First-principles data

ordered Zn0.5Cd0.5Se in P-4m2, no. 115 by PBE+D3(BJ) (remark: doubtful: the cell and its end members may not have kept one structure) → mixing energy relative to ZnSe and CdSe in the P4/nmm structure 58.41 meV per atom